Calculated properties

ferroelectric lithium tantalate, Mn_Ta by r²SCAN with HSE06 band edges (remark: this method missed its lab check) → upper limit of the stable charge-state range 2 e, lowest stable charge state -3 e
luzonite Ga3AlAs4 (space group P-43m), F_As, atomically ordered alloy by DD-RSH-CAM → upper limit of the stable charge-state range 2 e, lowest stable charge state -2 e
Ga7AlAs8 (space group F-43m), W_i, atomically ordered alloy by DD-RSH-CAM (remark: a lower state may be missing; a further charge may be stable; a charge may not be stable; this method missed its lab check) → upper limit of the stable charge-state range 3 e
zinc blende gallium antimonide, Li_Ga by r²SCAN+rVV10 with HSE06 band edges (remark: a further charge may be stable) → upper limit of the stable charge-state range 0.00 e, lowest stable charge state -2 e